DFT results

Crystal; Space group; Case; Method; Remark; Result
rhombohedral barium titanium oxide; R3m; Pd_Ba center; r²SCAN with HSE06 band edges; "less sure for a partly filled d or f shell; the host's gap is unsure"; "trap level E_t − E_v (0/−) 2.70 eV; trap depth E_c − E_t (0/−) 1.25 eV; trap level E_t − E_v (−/2−) 3.18 eV; trap depth E_c − E_t (−/2−) 0.78 eV"
HfZrO4; Pc; Sc on Hf's site next to a vacancy of O, on the O site with 2 Hf + 1 Zr neighbours at a mean 2.11 Å, net spin 1 μB at charge 0 and 0 μB at charge -1, in a metastable form at charge -1; HSE06; -; "trap level E_t − E_v (0/−) 4.47 eV; trap depth E_c − E_t (0/−) 1.15 eV"